First-principles data

chd adsorbed on Si-terminated C49-TiSi2(021) (axes a < c < b), chd: 1,3-cyclohexadiene
functional: detailed balance with unit sticking on rev-vdW-DF2
remark: this method missed its lab check on binding energies
log10 k_des (s⁻¹) at 200 °C: 3.9
log10 k_des (s⁻¹) at 300 °C: 6.3
log10 k_des (s⁻¹) at 400 °C: 8.0

dissociative electron capture by gaseous BF2Cl to give BF2 + Cl⁻
functional: CCSD(T)//ωB97X-D3(BJ)
remark: not checked against measurements
thermochemical threshold at 0 K: 1.69 eV

HexSH adsorbed on bare β-Mo2N(001), adsorbed without dissociation, 0.69/nm²
functional: rev-vdW-DF2
remark: the same calculation in r2SCAN+rVV10 missed its lab check; the surface is metastable, as it has a lower form; at best metastable, as a reacted form is lower in r2SCAN+rVV10
energy of adsorption, negative when adsorption is favorable: -1.59 eV

GaN (gallium nitride), (B_Ga–V_Ga) defect complex, charge -3, C1 symmetry, local vibrational mode: the 4th highest of 6 found about its light atoms, mostly of atoms other than the defect's B, in a phonon gap
functional: r2SCAN
remark: its lab check passed, but had no case like this; the defect has a further local mode, which wasn't calculated; further local modes may be missing
harmonic vibrational frequency shift on substituting ¹⁰B for the defect's ¹¹B: 0.4 1/cm